First-principles data

intermetallic RbK7ZnSn [No. 160] by r2SCAN meta-GGA → density 1.40 g/cm^3, signed distance to the hull of all other phases (positive above) 33 meV atom⁻¹, atomization energy per atom 1.21 eV atom⁻¹, DOS at EF 0.57 per eV per atom
KAlHF3 [Pmmm] by r2SCAN+rVV10 → density 2.73 g/cm^3, signed distance to the hull of all other phases (positive above) 27 meV atom⁻¹, atomization energy per atom 4.42 eV atom⁻¹
BaGeSe3 [No. 4], no spin by r2SCAN+rVV10 → density 5.02 g/cm^3, atomization energy per atom 4.07 eV atom⁻¹; vs lab value: BaGeSe3 (orthorhombic): density 4.74 g/cm³ (directly measured, below X-ray density)
lead gallium niobium oxide Pb2GaNbO6 [No. 160] by r2SCAN meta-GGA → density 8.74 g/cm^3, signed distance to the hull of all other phases (positive above) 40 meV atom⁻¹, atomization energy per atom 5.25 eV atom⁻¹